With PET-MAD-S 1.6+D3(BJ) (machine-learned potential), we obtain for an atomically thin sheet of CdAt2 [R-3m, no. 166] (1 layer) a cleavage energy of 0.27 J/m^2.
Calculations on a (010)-oriented Na2TlAs surface [P21/m, no. 11] (9.1 Å film) with DFT-LDA (remark: doubtful: it includes the strain energy of another functional's geometry) yield a surface energy γ of 0.51 J/m^2.
Calculations on the (11-20) surface of Nb2CN [P-6m2] (6.0 Å film) with v2-sregTM yield a work function Φ of 3.99 eV.
Calculations on Mg replacing Ti (Mg_Ti) in rhombohedral barium metatitanate [R3m, no. 160] (1 in 7) with DFT (PBEsol) yield an energy of substitution of 5.62 eV.
With HSE06 hybrid DFT, we obtain for the neutral Ca self-interstitial (Ca_i) in Ca2Rh3NiGa4 [P-4m2, no. 115] (30-atom cell, from the pure elements) (remark: doubtful: it includes the strain energy of another functional's geometry) a defect formation enthalpy ΔH_f of 3.32 eV.
With r²SCAN+D3(BJ)+SOC, we obtain for neutral H at an interstitial site (H_i) in SiSn [Fmmm, no. 69] (32-atom cell) a DOS within ~0.4 eV of E_F of 0.166 states/eV per atom.
With DFT (PBEsol), we obtain for a (100)-oriented RuCuAl4 surface [P4/nbm, no. 125] (11.9 Å film) a mean NN distance of 2.495 Å, an extent of the slab's atomic coordinates along the surface normal of 10.24 Å and a minimum interatomic distance of 2.449 Å.
With rev-vdW-DF2, we obtain for Ru replacing Nb (Ru_Nb) (site 1 of 2) in triclinic bismuth orthoniobate (1 in 4) a net magnetic moment of the simulation cell (spin only) of 3.001 μB and a maximum atom-resolved spin moment of 1.755 μB.